Compound, Space group, Functional, Remark, Energy of mixing from Mg2GeO4 and Zn2GeO4 in the Cmc21 structure [meV/atom]
MgZnGeO4, Cmc21, MACE-MPA-0+D3(BJ) (machine-learned potential), doubtful: the cell and its end members may not have kept one structure, -2.190